1. Ti₈Al₂C₃N₃ (space group P3m1, #156): GFN1-xTB (tight binding) volume 10.7 Å³/atom
2. PtNi₃AuZn₃ (space group P4̄m2, #115): DFT (PBE) volume 13.4 Å³/atom